Cs2Rb2ZnAs2 [R-3m]
functional: r²SCAN+rVV10
mean phonon frequency (Cs): 52 cm-1
mean phonon frequency (Rb): 61 cm-1
mean phonon frequency (Zn): 143 cm-1
mean phonon frequency (As): 112 cm-1

orthorhombic BaCoOS [Cmcm, #63]
functional: r2SCAN
mean phonon frequency (Ba): 94 cm-1
mean phonon frequency (Co): 196 cm-1
mean phonon frequency (O): 313 cm-1
mean phonon frequency (S): 234 cm-1